Calculated properties

Co9Cu3O16 (C222)
functional: r2SCAN+U
net magnetization: 0.00 μB/atom

Ga8Si (C2/m)
functional: r²SCAN
net magnetization: 0.00 μB/atom

IrPr2Pt3 (R-3m)
functional: r²SCAN
remark: 4f moments left out
net magnetization: 0.00 μB/atom

GaN4Ti3 (P3m1)
functional: r²SCAN
net magnetization: 0.00 μB/atom